Simulation summary

Compound	Space group	System	Method	Remark	Energy of formation [eV/atom]	measured
NaAgSc$_{2}$Te$_{4}$	P4/mmm	-	MS2	doubtful: it includes the strain energy of another functional's geometry	-0.88	-
In$_{2}$Al$_{3}$As$_{4}$P	Imm2	-	PBE+D3	doubtful: it includes the strain energy of another functional's geometry	-0.41	-
CdI2-type stannic selenide	-	-	PBE+D3(BJ)	-	-0.36	formation enthalpy = -0.4308 eV/atom (298 K)
Na$_{5}$Cl$_{3}$Br$_{2}$	C2/m	-	DFT (r2SCAN)	doubtful: it includes the strain energy of another functional's geometry	-2.01	-
CdSn5O6	Pmm2	-	DFT (r2SCAN)	doubtful: it includes the strain energy of another functional's geometry	-1.29	-
MnP-type PdGe	Pnma	-	DFT-PBEsol	-	-0.51	-
SnGeSb$_{4}$Te$_{8}$	Cm	-	PET-MAD-S 1.6+D3(BJ) (machine-learned potential)	-	-0.15	-
NbSTe	R3m	sheet, 1L	MS2	doubtful: it includes the strain energy of another functional's geometry	-0.79	-
Nb$_{2}$Mo$_{2}$Se$_{3}$S$_{3}$	Pm	-	DFT-PBE	-	-0.80	-
InGaSSe	R3m	sheet, 1L	SevenNet-0+D3(BJ) (machine-learned potential)	-	-0.50	-
Sn6Ge3Pb2Si	C2	-	DFT-PBE	-	0.12	-
rhombohedral tungsten(IV) sulfide	-	-	vdW-DF-cx	doubtful: it includes the strain energy of another functional's geometry	-1.06	WS2 (C7, P63/mmc): formation enthalpy = -259.4 kJ/mol (298.15 K)